Calculated properties

Mo₃WNbTa (P2₁/m, #11) by DFT-r2SCAN → Fermi-level density of states 0.47 per eV per atom
Os₂OF₈ (C2/m, #12) by DFT-HSE06 → calculated electronic band gap 3.12 eV